| crystal | space group | system | theory | remark | result |
|---|---|---|---|---|---|
| (010) CsAgS3 surface | C2/c | slab thickness = 12.9 Å | SCAN+rVV10 | - | electron affinity 3.29 eV |
| (010) La2YRhPd2Sn3 surface | Amm2 | slab thickness = 19.6 Å | r2SCAN+SOC | - | workfunction 2.62 eV |
| SrV3O7 | Pmmn | In substituting for V (10-fold site), 1 in 12 | DD-r2SCANH | doubtful | computed widest band gap in the vicinity of the Fermi level 2.279 eV; computed electronic gap between occupied and empty levels 2.279 eV |
| HfSn3S2Se6 | Pm | I on the S site (next to 1 Hf and 2 Sn), 1 out of 4 | HSE06+D3(BJ) | - | computed electronic gap between occupied and empty levels 0.000 eV |
| KAg3ZrS4 | P-43m | - | DFT-r2SCAN | - | formation energy from the elements -0.93 eV per atom |
| TaMoS4 | R3m | - | r2SCAN+D3(BJ) | - | unit cell dimension a 3.249 Å; cell length c 36.44 Å |
| Ru4Rh | P-3m1 | - | DFT-HSE06 | - | density of states within about 0.2 eV of the Fermi energy 0.734 states/eV per atom |
| (100) La2Sc2BiSb surface | I4mm | slab thickness = 9.0 Å | vdW-DF3-opt2 | doubtful: it includes the strain energy of another functional's geometry | surface energy σ 1.11 J m⁻² |
| (010) CsSnFBr2 surface | P21/m | slab thickness = 13.1 Å | r2SCAN+D3(BJ)+SOC | doubtful: the cells may differ in a second way, such as a distortion that only some of them made, so their differences needn't come from the stated change | ionization energy 5.61 eV |
| La2InGe2 | P4/mbm | Ga substituting for In, 1 in 6 | DFT-HSE06 | - | density of states within about 0.4 eV of the Fermi energy 0.375 states/eV per atom |
| MgIn2SnO6 | R3 | neutral Mg vacancy, 40-atom supercell, referenced to the pure elements | GAM | - | E_f 7.94 eV |
| (100) YNi2Zn4 surface | I4/mmm | slab thickness = 9.5 Å | DFT-r2SCAN | - | density of states within about 0.2 eV of the Fermi energy 0.498 states/eV per atom |
| A15 Nb3Te | - | Se on the Te site, 12.5% Se substitution | DFT-r2SCAN | - | density of states within about 0.4 eV of the Fermi energy 0.492 states/eV per atom |
| Li2ScMnSe4 | P2/m | neutral Sc vacancy, 32-atom cell | DFT-PBEsol | - | density of states within about 0.4 eV of the Fermi energy 0.335 states/eV per atom; electron spin polarization in an energy window around EF 51.75 %; net spin magnetisation per cell 13.1 Bohr magnetons; maximum atom-resolved spin moment 3.268 Bohr magnetons |
| (100) FeCo2Pt surface | I-4m2 | slab thickness = 3.6 Å | DFT-HSE06 | - | workfunction 4.29 eV |
| TaSnSe2 | P-6m2 | - | DFT-PBEsol | - | frequency of the lowest Γ-point optical mode (negative values denote imaginary frequencies) 29.82 cm-1 |
| IrCo2Cu2Al5 | C2/m | Ga substituting for Al (next to 3 Al, 3 Co, 3 Cu and 2 Ir), 1 in 15 | SG4 | - | ΔE_sub 0.34 eV |
| HfPd2In | P4/mmm | Al substituting for In, under +1.6% of biaxial strain in the (001) plane (on the ordered crystal's own axes), 1 in 8 | optPBE-vdW | - | density of states within about 0.4 eV of the Fermi energy 0.532 states/eV per atom |
| Li2TeCl6 | P-31m | freestanding sheet, 2L | HISS+SOC | - | electron affinity 4.30 eV |
| (010) La2PdIn2 surface | C2/m | slab thickness = 4.0 Å | PET-OMat-S (machine-learned potential) | - | surface energy σ 0.82 J m⁻² |
| Rb2CdCl2Br2 | I4/mmm | - | r2SCAN+D4 | doubtful | directional harmonic mean hole mass ⟨1/mh*⟩⁻¹ 5.532 m_0 |
| Pt4Ag | R-3m | (10-11) surface, 9.5 Å film | r2SCAN+D3(BJ)-ATM | - | workfunction 5.31 eV |
| (100) TaAsTe surface | Immm | slab thickness = 3.6 Å | DFT-HSE06 | doubtful: it includes the strain energy of another functional's geometry | surface energy σ 0.96 J m⁻² |
| Hf2ZrS3Se3 | P31m | freestanding sheet, 1-layer | rVV10 | - | formation energy from the elements -1.40 eV per atom |